{"formula": "InGaZnO4", "sg": "P2/m", "case": "F_i–Al_Zn, with its cations ordered, in its lowest form at each charge", "xc": "r2SCAN meta-GGA", "remark": "not checked against measurements", "relaxation volume (charge 0) [Å³]": 4.7, "slope of the formation energy with tensile biaxial strain in the (001) plane (charge 0) [meV/%]": -214, "slope of the formation energy with tensile strain under uniaxial stress along [100] (charge 0) [meV/%]": -61}
{"formula": "NbI5 + AlH3 → NbHI4 + AlH2I (gas-phase ligand exchange)", "xc": "ωB97X-D3(BJ)", "Nb-I distance (reacting bond in the first reactant) [Å]": 2.60, "Nb-I Mayer bond order (reacting bond in the first reactant)": 1.27, "Hirshfeld charge on the Nb in the first reactant [e]": 0.46, "Al-H distance (reacting bond in the second reactant) [Å]": 1.59, "Al-H Mayer bond order (reacting bond in the second reactant)": 0.95, "Hirshfeld charge on the Al in the second reactant [e]": 0.49}
{"formula": "Al(Me-amd)(CH3)2 adsorbed on Ru(10-11)", "case": "Me-amd: N,N'-dimethylacetamidinate", "xc": "optB88-vdW//rev-vdW-DF2", "remark": "the same calculation in rev-vdW-DF2 missed its lab check; some starts fell apart, so it may be short-lived", "adsorption energy (negative if bound) [eV]": -2.92, "formation energy (against Al(s), CH4(g), NH3(g) and H2(g)) [eV]": 1.37}
{"formula": "α-Al2O3", "sg": "R-3c", "case": "Cu_i center, charge +2, spin 1/2, about Ci symmetry, nucleus: O with 4 Al at 1.91 to 2.07 Å and 1 Cu at 1.93 Å, 1.93 Å from the atom with the most spin, mean of 4 alike", "xc": "HSE06 hybrid DFT", "principal ¹⁷O hyperfine value (smallest in size) [MHz]": -17.9, "principal ¹⁷O hyperfine value (middle in size) [MHz]": -17.9, "principal ¹⁷O hyperfine value (largest in size) [MHz]": -60.6, "core-polarization part of the isotropic ¹⁷O hyperfine coupling [MHz]": 10.9}
{"formula": "CH3NH2(ads) → CH2NH2(ads) + H(ads) on Al3Sc(111) with mixed Al/Sc termination", "xc": "rev-vdW-DF2", "C-H distance in the transition state (breaking bond) [Å]": 1.84, "magnitude of the transition state's imaginary frequency (rigid slab) [cm-1]": 286, "net Bader charge on the adsorbate in the transition state [e]": -0.74, "zero-point correction to the forward barrier [eV]": -0.22}
{"formula": "freestanding Ga2O3 membrane with (010) faces and 7 cation layers, taken from the β polymorph (C2/m)", "case": "indexed on a 12.2 × 3.0 × 5.8 Å cell, bare", "xc": "r2SCAN+rVV10", "remark": "not checked against measurements; it may have no barrier to the lower form; only metastable", "effective coordination number in cation layer 1 (counted from the face with the higher vacuum level)": 3.6, "effective coordination number in cation layer 2 (counted from the face with the higher vacuum level)": 4.4, "effective coordination number in cation layer 3 (counted from the face with the higher vacuum level)": 4.8, "effective coordination number in cation layer 4 (counted from the face with the higher vacuum level)": 4.9, "effective coordination number in cation layer 5 (counted from the face with the higher vacuum level)": 4.9, "effective coordination number in cation layer 6 (counted from the face with the higher vacuum level)": 4.7}
{"formula": "Be/Ge co-substituted wurtzite AlN with cation-site fractions of 16.7% Be and 16.7% Ge", "case": "stress-free, one quasi-random Al32Be8Ge8N48 cell", "xc": "DFT (PBEsol)", "remark": "the same calculation in r2SCAN+rVV10 missed its lab check", "electromechanical coupling kt² [%]": 4.4}
{"formula": "V_O–N complex near the a-Al2O3/a-InGa3Zn2O8 interface", "case": "0.3 Å into the amorphous InGa3Zn2O8 from interface 1", "xc": "HSE06 hybrid DFT", "remark": "one site in one model; includes a wider rearrangement of the stack; a lower structure may be missing; a nearby site is lower; a lower state of another sort isn't counted; not checked against measurements", "binding energy (positive if bound) relative to a free N atom (Fermi level at mid-gap of amorphous InGa3Zn2O8) [eV]": 2.62}
{"formula": "gas-phase reaction CH3NCHC(CH2)OH → CH2NCHC(CH2)OH + H", "xc": "ωB97M-V//PBE0-D3(BJ)", "remark": "not checked against measurements", "reaction enthalpy at 298 K [kJ/mol]": 351.5}
{"formula": "amorphous In-Ga-Zn oxide (In:Ga:Zn = 2:1:1)", "case": "H atom (of a hydroxyl; nearest O at 0.973 and 2.26 Å; its O has Ga at 1.95 Å (which has 5 O), Ga at 1.99 Å (6 O), Zn at 2.38 Å (5 O)) at an O vacancy holding two H (charge +2; as one H on metal and a hydroxyl; the missing O was bonded to 4 In; nearest metals In at 2.0 Å, In at 2.3 Å, In at 2.4 Å, In at 2.7 Å and In at 3.6 Å)", "xc": "r2SCAN meta-GGA", "remark": "such values missed their lab check, which had only other elements; a learned potential made the glass", "quadrupole coupling C_Q of ²H [MHz]": 0.271, "field-gradient asymmetry η": 0.05}
{"formula": "β-Ga2O3 (C2/m) with Ta on 2.5% of the Ga sites (9.5×10²⁰ cm⁻³)", "case": "periodic array of neutral dopants, site beside 6 O, at the undoped r2SCAN lattice, no spin-orbit coupling", "xc": "TASK on r2SCAN geometries", "remark": "the same calculation in HSE06 missed its lab check", "computed change in the band gap (undoped host with as many electrons in jellium) [eV]": -0.034, "rise of the absorption edge (undoped host with as many electrons in jellium) [eV]": 0.953, "optical effective mass (undoped host with as many electrons in jellium) [m_e]": 0.437, "unscreened plasma energy (undoped host with as many electrons in jellium) [eV]": 1.73}
{"formula": "isolated neutral Ti–Cu atom pair", "case": "lowest electronic state found", "xc": "scalar-relativistic r2SCAN", "energy of the next electron configuration found above the lowest (0.25 Å apart) [eV]": 0.12, "energy of the next electron configuration found above the lowest (0.3 Å apart) [eV]": 0.24, "energy of the next electron configuration found above the lowest (0.35 Å apart) [eV]": 0.77, "energy of the next electron configuration found above the lowest (0.4 Å apart) [eV]": 0.10, "energy of the next electron configuration found above the lowest (0.5 Å apart) [eV]": 0.72, "energy of the next electron configuration found above the lowest (0.6 Å apart) [eV]": 0.37}